First-principles data

monoclinic NaNi₃Al₄O₁₂ in C2/m, No. 12 was studied in r²SCAN (remark: the magnetic order is undecided), where its largest atomic moment equals 0.81 μB, its magnetisation equals 0.06 T and its lead of parallel spins over the best other order equals -0.1 meV per magnetic atom.
orthorhombic Ni₂TeS₂ in Pmn2₁, No. 31 was studied in r2SCAN+rVV10, where its density equals 5.24 g/cm³, its energy above competing phases equals 148 meV/atom and its cohesive energy equals 3.97 eV/atom.
B20 CrGe in P2₁3, No. 198 was studied in PBEsol, where its largest atomic moment equals 0.70 μB, its magnetisation equals 0.33 T, its size of the spin polarisation at Fermi level equals 28 % and its lead of parallel spins over the best other order equals 5 meV per magnetic atom.
Within r²SCAN, tetragonal Li₄Fe₃CoAs₄(001) in P4̄2m, No. 111 is found to have a surface energy of 0.4 J/m2.
tetragonal Tl₂SnGeTe₄ in I4̄2m, No. 121 was studied in r²SCAN, where its volume equals 34 Å³/atom.
tetragonal Ba₂SrTi₂S₆ in I4/mmm, No. 139 was studied in HSE06, where its volume equals 26 Å³/atom.
rhombohedral Mn₂SiC in R3̄m, No. 166 was studied in r²SCAN, where its calculated band gap equals 0.7 eV.
orthorhombic TlRhO₃ in Pnma, No. 62 was studied in r²SCAN, where its net moment equals 0.0 μB/atom.
orthorhombic Na₂HgSn in Cmcm, No. 63 (start: HSE06) was studied in G₀W₀@HSE06 with spin-orbit coupling, where its margin of the class by G0W0 equals 0.44 eV, its inversion energy by G0W0 (negative if inverted) equals -0.44 eV and its lasting inversion energy by G0W0 equals -0.44 eV.
Within r2SCAN+rVV10, monoclinic Zr₂As₂Te in P2/m, No. 10 (NSP calculation) is found to have a volume of 25 Å³/atom.
Within HSE06 with spin-orbit coupling, orthorhombic BaTa₂Se₄ in Pmm2, No. 25 is found to have an excess of the least direct gap over the band gap by HSE06 with spin-orbit coupling of 0.07 eV and a narrowing of HSE06's band gap by spin-orbit coupling of 0.17 eV.
orthorhombic Ti₂SnO₄ in Pmma, No. 51 was studied in PET-OMat, harmonic, on a structure that the potential relaxed and DFT didn't, where its lowest optical phonon at Γ (negative if imaginary) by a learned potential equals -90 cm⁻¹, its highest phonon at Γ without the LO shift by a learned potential equals 828 cm⁻¹, its lowest phonon among the waves that double the cell (negative if imaginary) by a learned potential equals -90 cm⁻¹, its most imaginary phonon (negative, or 0 if there is none) by a learned potential equals -90 cm⁻¹ and its top of the phonon spectrum by a learned potential equals 839 cm⁻¹.